[r2SCAN] Cd4SSe2Te (I-42m): elastic stiffness coefficient c13 = 44.91 GPa, elastic stiffness coefficient c33 = 61.89 GPa, elastic stiffness coefficient c44 = 22.79 GPa, Hill-averaged Poisson ratio = 0.362, polycrystalline longitudinal sound velocity = 3.629 km s⁻¹, aggregate shear-wave velocity V_S = 1.687 km s⁻¹
[r2SCAN+D3(BJ)] Sn3Zr2SSe9 (P3m1): directionally averaged hole effective mass (harmonic mean) = 0.310 m0